DFT results

We ran RPBE//r2SCAN+rVV10 on the reaction SiH3CH3(g) → SiH2CH3* + H* (dissociative adsorption) at the two atoms of one dimer (bare Ge and bare Ge) on bare Si(001)-2×1 surface (slab model with a 2.36 nm² lateral cell) (remark: not checked against measurements) and found that its precursor-state adsorption energy before reaction (negative = bound) is -0.01 eV and its overall reaction energy, from the separated reactants to the product is -0.92 eV. We ran r2SCAN+rVV10//rev-vdW-DF2 on the reaction SiFI* → SiF* + I* on Si-terminated CoSi2(111) (remark: not checked against measurements) and found that its reaction energy with each species adsorbed separately is -0.62 eV. When the reaction OMe* → O* + CH3* (ligand's decomposition on a metal; following MeOH → OMe* + H) on clean Rh(111) (slab model with a 0.99 nm² lateral cell) is calculated with r2SCAN+rVV10 (remark: r2SCAN+rVV10's magnetism here may be an artefact), the ZPVE correction to the activation barrier is -0.10 eV and the ZPE(final state) − ZPE(initial state) is -0.10 eV. We ran dielectric-dependent range-separated hybrid r2SCAN on freestanding monolayer h-BN with Mg substituted at the B site (remark: such values missed their lab check) and found that its (+/0) donor level above the valence band is 1.17 eV, its CTL (+1/0) w.r.t. vacuum is -6.68 eV, its (0/-) acceptor level above the valence band is 3.15 eV and its CTL (0/-1) w.r.t. vacuum is -4.69 eV. We ran ωB97M-V//ωB97X-D3(BJ) on dissociative electron capture by Al(O2CH) to form Al + O2CH⁻ in the gas phase (remark: not checked against measurements) and found that its E_th (thermochemical, 0 K) is 2.02 eV. When WCl5(AsH3) → WCl5 + AsH3 (gas phase) is calculated with r2SCAN-D4//ωB97X-D3(BJ) (remark: not checked against measurements), the bond dissociation energy at 0 K is 0.45 eV. We ran LAK on r2SCAN geometries on an In atom (bonded to 5 O; 3.67 Å from the defect) at an O vacancy holding one H (charge +1; as H on metal; the missing O was bonded to 2 Ga and 1 Zn; nearest metals Zn at 2.0 Å, Ga at 2.5 Å, Ga at 3.3 Å, In at 3.6 Å and In at 3.7 Å) in low-density amorphous InGaZnO4 (4.75 g/cm³) (remark: such values missed their lab check, which had only other elements; a learned potential made the glass; includes a lasting rearrangement of the glass) and found that its ¹¹⁵In quadrupolar coupling constant C_Q is 304 MHz. When the aqueous cleavage of the Si-Si bond of SiH-Si across the dimer of a nine-atom cage cut from Si(100) and capped with H (a cluster model of silicon) by F⁻ (3 extra explicit H2O, [etchant] = 1 M, associative pathway) is calculated with ωB97M-V/C-PCM//B3LYP-D4 (remark: this method missed its lab check; no saddle was found, so a constrained structure stands in for it), the Gibbs free energy ΔG at 25 °C of the second transition state, in which the Si–Si bond breaks, referenced to infinitely separated reactants is 56.2 kJ/mol and the ΔG(isolated reactants → TS3) at 25 °C with the Si-O bond forming in TS3 is 66.2 kJ/mol. We ran RPBE//rev-vdW-DF2 on the formation of CH3CCHC(CH2)O* and O* from CH3C(O)CHC(CH2)O* on the Co/Si-terminated CoSi(100) slab at an initial coverage of 15.4 Si* per nm² (slab area 1.17 × 10⁻¹⁴ cm² per cell) (remark: the surface itself rearranges; an adsorbed state may be short-lived; the layer rearranges into a higher form than its reference, and a lower one may exist) and found that its barrier height from the adsorbed reactant to the transition state is 0.75 eV. We ran r2SCAN with HSE06 band edges on interstitial Ag in 4H-SiC in P63mc (remark: a lower state may be missing; such peaks were too low in GaN) and found that its photoluminescence peak energy for radiative recombination of a conduction-band electron with the defect in charge state +2 is 2.07 eV. We ran rev-vdW-DF2//r2SCAN+rVV10 on the reaction Si2H6 → SiH3* + SiH3* on clean p(2×2)-reconstructed Si(100) surface with asymmetric dimers (1.18 nm² of surface per supercell) (remark: not checked against measurements) and found that its ΔE, separated reactants → adsorbed products is -2.38 eV. When initially clean InP(110) with 0.7 adsorbed HBr molecules per nm² (periodic surface cell, 1.47 nm² in area) is calculated with rev-vdW-DF2//r2SCAN+rVV10 (remark: r2SCAN+rVV10 missed its lab check on level shifts), the E_vac(modified) − E_vac(unmodified), each relative to the potential deep in the slab is 0.28 eV. When the C_N–C_N center in sinoite (disilicon dinitride oxide) (charge 0, C1 symmetry, atom: one of the defect's two C, with 3 Si as neighbours) is calculated with r2SCAN, the largest wavenumber from the one-atom partial Hessian (rest of the lattice frozen) is 916 cm-1, the single-atom vibrational frequency along the axis of intermediate stiffness with all other atoms frozen is 899 cm-1 and the Einstein-oscillator wavenumber ν̃_E for one atom vibrating along its axis of smallest force constant in an otherwise rigid lattice is 441 cm-1. When interstitial F in NiAl in Pm-3m (most stable site, F next to 2 Al and 2 Ni) is calculated with r2SCAN, the minimum F-Al distance is 1.77 angstrom, the minimum F-Ni distance is 2.11 angstrom and the distance from F to the nearest ideal Al lattice site is 1.49 angstrom. We ran transition-state theory on HSE06-D3(BJ)//r2SCAN+rVV10 on the reaction Mg (adatom) + Al (top layer) → Mg (top layer) + Al (adatom) (an adatom's exchange into the top layer) on clean (10-10) face of AlN (slab model with a 1.23 nm² lateral cell) (remark: not checked against measurements) and found that its log₁₀ of the first-order rate constant for crossing the barrier from an intermediate, in s⁻¹, at 1100 °C is 7.1, its log₁₀ of the first-order rate constant for crossing the barrier from an intermediate, in s⁻¹, at 1350 °C is 8.0 and its log₁₀ of the first-order rate constant for crossing the barrier from an intermediate, in s⁻¹, at 1600 °C is 8.7. We ran RPBE on a single Ca adatom on the Al-terminated I4/mmm Al4Ca(112) surface (bulk-truncated surface, most stable termination) (remark: not checked against measurements) and found that its effective formation energy for the stoichiometric composition of the bulk at 300 °C, relative to that bulk is 1.07 eV.